First-principles data

C10H16Cl2N4 (space group No. 15) by r2SCAN+rVV10 → elastic constant (C11) 19.0 GPa, elastic constant (C12) 11.1 GPa, elastic constant (C13) 11.1 GPa, elastic constant (C22) 17.9 GPa, elastic constant (C23) 9.3 GPa, elastic constant (C33) 45.5 GPa
Y6C2SeS3 (space group C2/m) by r²SCAN → elastic constant (C11) 202 GPa, elastic constant (C12) 38.8 GPa, elastic constant (C13) 51.3 GPa, elastic constant (C22) 197 GPa, elastic constant (C23) 71.1 GPa, elastic constant (C33) 174 GPa
cesium trifluoromethanolate (space group No. 14) by r²SCAN → elastic constant (C11) 20.7 GPa, elastic constant (C12) 11.0 GPa, elastic constant (C13) 17.0 GPa, elastic constant (C22) 22.2 GPa, elastic constant (C23) 8.2 GPa, elastic constant (C33) 24.2 GPa
Cu3ZnW4O16 (space group No. 1) by r²SCAN → elastic constant (C11) 202 GPa, elastic constant (C12) 115 GPa, elastic constant (C13) 101 GPa, elastic constant (C22) 292 GPa, elastic constant (C23) 115 GPa, elastic constant (C33) 190 GPa
Ni2O(BO3) (space group No. 62) by r2SCAN+U → elastic constant (C44) 44.9 GPa, elastic constant (C55) 107 GPa, elastic constant (C66) 48.1 GPa
YFeO4 (space group No. 141) by r2SCAN+U → elastic constant (C11) 217 GPa, elastic constant (C12) 30.0 GPa, elastic constant (C13) 93.6 GPa, elastic constant (C33) 331 GPa, elastic constant (C44) 38.2 GPa, elastic constant (C66) 13.4 GPa
disilicon hexaiodide (space group No. 148) by r2SCAN+rVV10 → elastic constant (C15) 0.5 GPa
BaBiAuSe3 (space group No. 11) by r2SCAN+rVV10 → elastic constant (C46) -1.1 GPa
honeycomb layered Na3Co2SbO6 by r2SCAN+U → elastic constant (C11) 233 GPa, elastic constant (C12) 93.8 GPa, elastic constant (C13) 48.8 GPa, elastic constant (C22) 236 GPa, elastic constant (C23) 48.1 GPa, elastic constant (C33) 184 GPa
Y3Se4 (space group No. 12) by r2SCAN+rVV10 → elastic constant (C46) -7.7 GPa
Ni2MnSe4 (space group No. 12) by r²SCAN → elastic constant (C11) 86.7 GPa, elastic constant (C12) 44.7 GPa, elastic constant (C13) 40.0 GPa, elastic constant (C22) 130 GPa, elastic constant (C23) 48.4 GPa, elastic constant (C33) 124 GPa
Ca2Sc2CBi2 (space group No. 139) by r²SCAN → elastic constant (C11) 144 GPa, elastic constant (C12) 37.1 GPa, elastic constant (C13) 19.9 GPa, elastic constant (C33) 110 GPa, elastic constant (C44) 25.9 GPa, elastic constant (C66) 65.4 GPa